Computed values

ThCrS3 (No. 62) / r2SCAN / elastic constant (C44) 36.5 GPa / elastic constant (C55) 51.5 GPa / elastic constant (C66) 49.7 GPa
C26H36N2O6P2 (No. 2) / r2SCAN+rVV10 / field gradient Vzz (P) -4.91 ×10²¹ V/m² / field gradient's asymmetry (P) 0.83 / field gradient Vzz (N) -11.0 ×10²¹ V/m² / field gradient's asymmetry (N) 0.10 / quadrupole coupling size (N) 5.42 MHz / highest NQR line (N) 4.21 MHz
Al3PdCa2 (No. 194) / r2SCAN / resistivity times mean free path along worst axis 21.7 ×10⁻¹⁶ Ω m²
ZnPt2Ni (No. 47) / r2SCAN / resistivity times mean free path along worst axis 18.1 ×10⁻¹⁶ Ω m²